DFT results

Calculations on barium hexafluorogermanate (BaGeF$_{6}$) [R$\bar{3}$m] with r2SCAN, Reuss's bound at 300 K yield a Reuss bulk modulus K$_{R}$ at 300 K (r2SCAN) of 53 GPa.
With r2SCAN+rVV10, we obtain for LiBr3·2H2O [P2/m] a lowest zone-center optical phonon frequency of -46 cm-1 and a maximum zone-center phonon frequency with LO-TO splitting of 3727 cm-1.
With r2SCAN+rVV10, we obtain for BiRhSe [P2$_{1}$3] a calculated energy gap of 0.45 eV.
Calculations on RbTl$_{2}$F$_{3}$ [I4/mmm] with the Bethe-Salpeter equation (on r2SCAN's bands) yield a S$_{1}$ exciton binding energy (BSE) of 0.517 eV.
With r2SCAN+rVV10, we obtain for Ga2SnSiS6 [P1] (remark: without LO-TO splitting) a highest optical phonon frequency at Γ of 556 cm-1.
With r2SCAN meta-GGA, we obtain for Nb$_{2}$In$_{7}$C [P$\bar{3}$m1] an atomic volume of 21.8 A^3/atom.
Calculations on manganese(II) sulfide (MnS) [P6$_{3}$/mmc] with r2SCAN meta-GGA yield an electron density-of-states effective mass of 1.75 m_e, a m*$_{e}$ along the lightest axis of 0.57 m_e, a largest principal value of the conduction-band effective mass tensor of 1.51 m_e, a splitting between the lowest and next conduction bands at the conduction band minimum of 1.69 eV, a DOS effective mass m$_{d}$* for holes of 0.86 m_e and an effective hole mass m$_{h}$* along the direction of smallest mass of 0.41 m_e.
Calculations on lithium gallium hydride (LiGaH$_{4}$) [Cmcm] with G0W0@r2SCAN (with r2SCAN's spin-orbit coupling added) yield a calculated direct bandgap E$_{g}$,dir (G0W0 with SOC) of 7.18 eV and a calculated ΔE$_{g}$ (direct minus fundamental, SOC-corrected G0W0) of 0.32 eV.
With r2SCAN with independent particles and G0W0's gap, where absorption reaches 1 per μm, we obtain for Na$_{2}$(BF$_{4}$)(BH$_{4}$) [P1] (gap: G0W0, wavelength: 157, thickness: 500) a photon energy at which the absorption coefficient reaches 1 μm⁻¹ of 10.77 eV.
Calculations on TaNbO$_{4}$Cl$_{2}$ [Pm] with HSE06+D3 yield a calculated minimum direct energy gap of 3.33 eV, a density of 5.48 g/cm³ and an energy relative to competing phases of 14 meV per atom.
Calculations on MoBTe$_{3}$ [P$\bar{3}$m1] with r2SCAN+D4, averaged at 300 K yield a mean hole effective mass m$_{h}$* of 1.45 m_e.
Calculations on Hf3Te4 [C2/m] (element: Te) with a learned potential, harmonic, on a structure that the potential relaxed and DFT didn't yield a lowest zone-center optical phonon frequency (MLIP, imaginary shown as negative) of 67 cm-1, a MLIP highest zone-center phonon frequency without the non-analytical correction of 194 cm-1, a lowest cell-doubling zone-boundary phonon frequency (MLIP, imaginary modes shown as negative) of 34 cm-1, a most negative phonon frequency (MLIP, 0 if no imaginary modes) of 0 cm-1, a MLIP maximum phonon frequency of 198 cm-1 and an average phonon frequency from a machine-learning interatomic potential of 119 cm-1.
Calculations on Th$_{3}$Ru [I$\bar{4}$2m] with r2SCAN meta-GGA yield an atomic volume of 27.1 A^3/atom.
Calculations on palmierite-type strontium orthovanadate with r2SCAN meta-GGA yield an electronic contribution to the dielectric constant of 3.59, a lowest zone-center optical phonon frequency of -67 cm-1 and a maximum zone-center phonon frequency with LO-TO splitting of 973 cm-1.
Calculations on ZrSeS [P3m1] with HSE06 hybrid DFT yield a calculated minimum direct energy gap of 2.05 eV.
With r2SCAN meta-GGA, we obtain for TbK2RbCl6 [R3, No. 146] an atomic volume of 33.4 A^3/atom.